Q: What does r²SCAN+rVV10 give for the etch step (*Si)2GeCl2 + Cl2(g) → (*Si)GeCl3 + *SiCl (Cl2 breaking the Ge-Si back bond; once the site has reacted with 1 Cl2; Ge in place of the reacting Si atom) on Si(100)-(2×1), with one Cl on each dimer atom (1.18 nm² cell) (remark: includes the strain of a crowded layer)?
A: The bond distance of the new Ge–Cl bond in the final state is 2.18 Å and the bond distance of the new Si–Cl bond in the final state is 2.11 Å.

Task: estimate the r²SCAN+rVV10 result for the reaction Ge-H* + PCl3 → Ge-Cl* + PHCl2 on Si0.5Ge0.5(100)-(2×1), with one H on each dimer atom (1.22 nm² cell) (remark: one random arrangement of the alloy).
Answer: r(Ge–Cl) for the bond formed, product structure 2.19 Å